Simulation summary

wurtzite AlN [P63mc], As incorporated on the N sublattice, charge +3, spin 1/2, about C1 symmetry, nucleus: Al with 4 N at 1.86 to 1.91 Å, 4.97 Å from the atom with the most spin
functional: HSE06 hybrid DFT
remark: the isotropic part lacks core polarization
smallest-magnitude principal value of the ²⁷Al hyperfine tensor: 7.12 MHz
intermediate-magnitude principal component of A(²⁷Al): 7.19 MHz
largest-magnitude principal value of the ²⁷Al hyperfine tensor: 13.3 MHz

alpha-Al2O3 [R-3c], C on Al's site next to N on O's site, charge -1, spin 1/2, about C1 symmetry, nucleus: Al with 6 O at 1.75 to 2.12 Å, 3.15 Å from the atom with the most spin
functional: HSE06 hybrid DFT
remark: this charge is never the stable one; the isotropic part lacks core polarization
smallest-magnitude principal value of the ²⁷Al hyperfine tensor: 16.0 MHz
intermediate-magnitude principal component of A(²⁷Al): 16.2 MHz
largest-magnitude principal value of the ²⁷Al hyperfine tensor: 20.3 MHz